Calculated properties

formula; system; method; remark; charge state at the electrode Fermi level [e]; electrons donated by the defect to the electrode (Bader); length of the shortest bond formed by the O atom, with Si [Å]; atoms-in-molecules (AIM) net charge on the oxygen atom [e]
interstitial O in a stack of amorphous HfO2 and amorphous SiO2 between TiN(001) electrodes with 1.7 more O per nm²; 10.9 Å from the electrode's outer plane at interface 2 (with the amorphous SiO2) and 0.1 Å from the boundary between the oxides, in the amorphous HfO2, 8.6×10¹³ per cm²; HSE06; "one site in one model; the defect moves or rebonds away from this site"; -2; -0.96; 1.660; -1.53